formula	space group	system	method	remark	result
CdCu3O4	Pm	-	PBEsol	-	volume per atom 11.9 Å³/atom
hexagonal B4N3As	P-6m2, #187	constrained to the B4N3P lattice	GFN1-xTB (tight binding)	doubtful: it relaxed to a cell whose proportions differ from the given one's by over 8%	calculated VBM–CBM gap 0.00 eV
NbMoN2	P-6m2	-	PW91	-	second-order elastic constant C13 192.5 GPa; second-order elastic constant C33 591.1 GPa; second-order elastic constant C44 99.30 GPa
GeBiSbTe4	-	freestanding sheet	rev-vdW-DF2	-	formation enthalpy -0.10 eV atom⁻¹
TiSiO4	F-43m	-	WC	-	calculated VBM–CBM gap 3.92 eV
tetragonal PtCo2Ni	P4/mmm, #123	constrained to the FeCo2Ni lattice	WC	-	magnetic moment 1.11 μ_B/atom
MnFeNi2	C2/m	+2% uniaxial strain along [100]	MEAM (force field)	not the ground state	volume per atom 11.7 Å³/atom
trigonal Zr4Al2CO	P312, #149	-	PBEsol	-	formation enthalpy -1.15 eV atom⁻¹